Crystal & Space group & System & Method & Valence band maximum below the vacuum level [eV] \\
\hline
GdZnAsO & P4/nmm & (1 0 0)-oriented surface, thickness t = 5.9 Å & PBEsol+SOC & 3.53 \\